SrRhHgGa2 [P4/mmm] by DFT-PBEsol => optical reflectivity at a wavelength of 589 nm 48.00 %, refractive index n (λ = 589 nm) 3.165, refractive index n (λ = 193 nm) 0.985, imaginary refractive index (193 nm) 1.739
Hf$_3$ZrS$_6$Se$_2$ [C2/m] by PBE0 => calculated smallest valence-to-conduction band gap at the same k-point 2.072 eV
V$_7$Rh [Im$\bar{3}$m] by DFT-r2SCAN => bulk elastic modulus 213 GPa
R-Nb2O5 [C2/m], +1.2% uniaxial strain along [001] by DFT-HSE06 => mean lateral strain ε$_{lat}$ -0.189 %
RuRh$_2$In$_3$ [I4/mmm], +2.25% (001) biaxial strain by DFT-r2SCAN => density of states N(E) averaged over approximately E$_F$ ± 0.4 eV 0.336 states/eV per atom, energy relative to the unstrained structure 12.73 meV/atom, mean in-plane stress (negative in compression) 5.570 GPa
Hf$_2$PdNi$_3$Al$_2$ [P3m1], uniaxially strained by -1% along [11$\bar{2}$0] by BEEF-vdW => density of states N(E) averaged over approximately E$_F$ ± 0.2 eV 0.600 states/eV per atom
Mg$_8$Pt$_4$Pd$_2$LiZn [P2/m] by BEEF-vdW => ΔE$_f$ -0.69 eV/atom
Ag2CdSnSe3Te [Cm] by DFT-HSE06 => calculated energy band gap 0.67 eV